Computed values

Within r2SCAN meta-GGA, BAs (F-43m) (in tension along [210], other stresses relaxed) is found to have a shortest B-As distance (among the unstrained crystal's neighbours, at the highest stress) of 2.07 Å and a longest B-As distance (among the unstrained crystal's neighbours, at the highest stress) of 2.33 Å.